We ran Boltzmann equation in r2SCAN+U on high-pressure (VO)2P2O7 (remark: without scattering by spins) and found that its mean lattice thermal conductivity in r2SCAN+U at 300 K in grains of 20 nm is 2.7 W/(m K).